Task: estimate the LDA result for a neutral Au vacancy (VAu) (site 1 of 5) in orthorhombic Au₁₀CaBa (No. 47) (supercell size: 24 atoms).
Answer: DOS near EF (about ±0.4 eV) 0.348 states/eV per atom

Task: estimate the r2SCAN result for tetragonal AlCu₄Y₅ (No. 123).
Answer: formation energy from the elements -0.29 eV/atom